Simulation summary

InGaAs2 (Pmc21) | PBE | formation energy from the elements: -0.27 eV/atom
ZrTiSe4 (No. 10), two-dimensional crystal, 1-layer | PET-MAD-S 1.6 (machine-learned potential) (remark: doubtful: it includes the strain energy of another functional's geometry) | formation energy from the elements: -1.39 eV/atom
CrCo3S4Br4, two-dimensional crystal | PBEsol (remark: doubtful: it includes the strain energy of another functional's geometry) | formation energy from the elements: -0.57 eV/atom
ScSbTe3 (No. 10) | MACE-MPA-0+D3(BJ) (machine-learned potential) | formation energy from the elements: -0.65 eV/atom
Al4N3P (No. 156) | LDA | formation energy from the elements: -1.33 eV/atom
InAl2Ga3N6 (Cm) | MACE-MPA-0 (machine-learned potential) | formation energy from the elements: -0.72 eV/atom
Mg3Zn4CdS8 (No. 6) | LDA | formation energy from the elements: -1.08 eV/atom
In5GaSbAs5 (Cm) | r²SCAN | formation energy from the elements: -0.35 eV/atom